Computed values

TiZr2N [No. 71], C interstitial (C_{i}) / DFT-r2SCAN / E_bind (single C interstitial): 1.82 eV / effective volume of one added carbon atom: 3.6 Å^3 / M_tot(host cell + one C atom) − M_tot(host cell): 0.00 Bohr magnetons
SrAgSn3 [I4mm] / r2SCAN+rVV10 / bulk modulus: 54 GPa
Sc2Ti2O7 [C2/m] / r2SCAN+D4 / net magnetic moment μ: 0.00 μB per atom
MnSiO3 (manganese(II) metasilicate) [No. 15] / DFT-r2SCAN / site magnetic moment (max.): 4.19 Bohr magnetons / saturation magnetic polarisation Js: 0.00 T / ferromagnetic stabilization energy relative to the lowest competing magnetic order: -28 meV per magnetic atom
CuCo3LuB [No. 191] / DFT-r2SCAN / E_form: -0.23 eV per atom
ZnMg2O3(110) surface [No. 36], atoms: as cut / r2SCAN+rVV10 / semilocal ionization energy: 5.71 eV / semilocal EA: 2.57 eV
DyZnSn [P63/mmc] / r2SCAN+rVV10 / G-modulus: 52 GPa / E-modulus: 127 GPa
Fe3In3Si2 [P-1] / DFT-r2SCAN / mass density: 7.22 g/cm^3 / decomposition energy ΔEd (compound minus competing phases): 330 meV atom⁻¹ / cohesive energy Ec: 3.64 eV per atom / DOS at EF: 0.29 per eV per atom
Cr2MnFeAl2 [P4mm], (001) surface / DFT-r2SCAN / surface formation energy: 1.61 J/m²
Pr2CaTe4 [No. 10] / r2SCAN+rVV10 / E_form: -1.74 eV per atom
HfZr2O [C2/c], (010) surface / DFT-r2SCAN / surface formation energy: 1.97 J/m²
Ni3SrGe2(0001) surface [No. 194] / DFT-r2SCAN (remark: on (0001), with the saddle 0.68 eV below the gas) / r2SCAN activation energy for H2S dissociation from the gas phase: 0.00 eV
Cu5LaSi3 [No. 63] / DFT-PBEsol / net magnetic moment μ: 0.00 μB per atom
HfTe [No. 166] / r2SCAN+rVV10 / cell volume per atom: 28.1 A^3/atom
Zn8Mg23CaS32 [No. 111] / r2SCANh / E_form: -1.51 eV per atom
Ag2In2SeS3 [C2], elements: S and Se / r2SCAN+rVV10 / energy cost of the most favourable interchange of one sulfur atom and one selenium atom: 0.00 eV
BePu2Si3 [No. 69] / DFT-r2SCAN / mass density: 8.72 g/cm^3 / decomposition energy ΔEd (compound minus competing phases): -19 meV atom⁻¹ / cohesive energy Ec: 4.65 eV per atom / DOS at EF: 0.50 per eV per atom
Fe3Si2 [No. 166] / DFT-r2SCAN / computed band-gap energy: 0.00 eV
Ru3W [No. 194] / DFT-r2SCAN / G-modulus: 176 GPa / E-modulus: 449 GPa
AlMgSi(001) surface [No. 62] / DFT-r2SCAN / WF: 3.77 eV
Zn3MgSe4 [No. 121] / HSEsol / net magnetic moment μ: 0.00 μB per atom
SnScCuS3 [No. 36] / DFT-r2SCAN / E_form: -1.13 eV per atom
Ho5S7 [No. 12] / DFT-r2SCAN / cell volume per atom: 22.4 A^3/atom
Cd2Ge2AsP3(310) surface [No. 5] / r2SCAN+rVV10 (remark: may be polar) / surface formation energy: 0.91 J/m²
InSbO4 (indium antimonate) [No. 65] / HSE06+D3 / net magnetic moment μ: 0.00 μB per atom
Mn4Sr8Ge7SiO4S24 [No. 8] / DFT-r2SCAN / G-modulus: 20 GPa / E-modulus: 53 GPa
NbS2Br2 [C2/m] / HSE06 with spin-orbit coupling / minimum direct gap minus fundamental gap from HSE06 with spin-orbit coupling: 0.01 eV / HSE06 band gap reduction due to spin-orbit coupling: 0.01 eV
SnAg2Ca3 [No. 164] / DFT-r2SCAN / G-modulus: 25 GPa / E-modulus: 63 GPa
LaRuGeH [P4/nmm], neutral La vacancy / DFT-r2SCAN / ΔM_tot per vacancy: 0.00 Bohr magnetons
PbLiF3(21-31) surface [No. 161] / DFT-r2SCAN / surface formation energy: 0.53 J/m²
V4Ag3O12 [No. 1] / DFT-r2SCAN / cell volume per atom: 12.8 A^3/atom
SnKO2 [No. 2] / derived from HSE06, and from the study of self-trapping (r2SCAN, with the carrier's self-interaction removed), with any spin-orbit correction / computed bandgap with any SOC correction, minus the depth of the electron polaron level: 1.64 eV